Computed values

Task: estimate the DFT (r2SCAN) result for Mn7Fe2Co3Ni6 [P4/mmm].
Answer: average volume per atom 12 A^3/atom